Calculated properties

tetragonal Sr2Ba2As2O (#139) by MACE-MPA-0 (machine-learned potential) → C44 21.81 GPa, Hill-averaged Poisson ratio 0.227, vL (polycrystal) 3.956 km/s, isotropic aggregate VS 2.352 km/s, elastic Debye temperature θD 248.7 K
cubic GaPtGe (#216) by r2SCAN → C44 25.10 GPa, Hill-averaged Poisson ratio 0.420, vL (polycrystal) 3.923 km/s, isotropic aggregate VS 1.458 km/s, elastic Debye temperature θD 188.9 K